First-principles data

quartz (SiO2) [P3_221], Si_i, charge +1, spin 1/2, about C1 symmetry, nucleus: O with 2 Si at 1.59 to 1.60 Å, 3.29 Å from the atom with the most spin
functional: hybrid DFT (HSE06)
remark: the state is in doubt
¹⁷O A_iso: -21.4 MHz
uniaxial hyperfine constant b of the oxygen-17 nucleus (A∥ = a + 2b): -4.43 MHz
¹⁷O quadrupole coupling constant: -5.56 MHz
asymmetry parameter η: 0.16
N↑ − N↓ in the atom's Voronoi cell: 0.026 electrons
s-projected spin magnetization within the atom's PAW sphere: 0.002 electrons

HfSiO4 [I41/amd], vacancy of O next to a vacancy of Si, charge -3, spin 1/2, about Cs symmetry, nucleus: O with 1 Si at 1.60 Å and 2 Hf at 2.11 to 2.25 Å, 5.74 Å from the atom with the most spin
functional: hybrid DFT (HSE06)
¹⁷O A_iso: -13.8 MHz
uniaxial hyperfine constant b of the oxygen-17 nucleus (A∥ = a + 2b): -0.99 MHz
¹⁷O quadrupole coupling constant: -2.78 MHz
asymmetry parameter η: 0.53
N↑ − N↓ in the atom's Voronoi cell: 0.007 electrons
s-projected spin magnetization within the atom's PAW sphere: 0.001 electrons

baddeleyite-type HfO2, (F_i–Al_Hf) defect complex, charge -1, spin 1/2, about C1 symmetry, nucleus: O with 3 Hf at 2.06 to 2.13 Å, 2.49 Å from the atom with the most spin
functional: hybrid DFT (HSE06)
remark: this charge is never the stable one
¹⁷O A_iso: -6.55 MHz
uniaxial hyperfine constant b of the oxygen-17 nucleus (A∥ = a + 2b): -6.03 MHz
N↑ − N↓ in the atom's Voronoi cell: 0.032 electrons
s-projected spin magnetization within the atom's PAW sphere: 0.001 electrons
p contribution to the site's PAW-sphere spin magnetisation: 0.029 electrons

α-Al2O3 [R-3c], interstitial H next to interstitial H, charge +1, spin 1/2, about C1 symmetry, nucleus: O with 1 H at 1.76 Å and 4 Al at 1.87 to 2.01 Å, 1.76 Å from the atom with the most spin
functional: DD-PBE0 on HSE06 geometries
remark: this charge is never the stable one
¹⁷O A_iso: -59.0 MHz
uniaxial hyperfine constant b of the oxygen-17 nucleus (A∥ = a + 2b): -16.0 MHz
¹⁷O quadrupole coupling constant: 1.76 MHz
N↑ − N↓ in the atom's Voronoi cell: 0.090 electrons